Computed values

HSE06 predicts that Ta on Hf's site next to Y on Hf's site in monoclinic HfO2 (P21/c) (charge +1, spin 1/2, about C1 symmetry, nucleus: O with 3 Hf at 2.03 to 2.15 Å, 2.76 Å from the atom with the most spin) has a smallest-magnitude principal value of the ¹⁷O hyperfine tensor of 0.06 MHz, a ¹⁷O principal hyperfine coupling constant (middle by magnitude) of 0.41 MHz, a ¹⁷O principal hyperfine coupling constant (largest in magnitude) of -28.8 MHz and a core-polarisation term of the isotropic ¹⁷O HFCC of 8.13 MHz.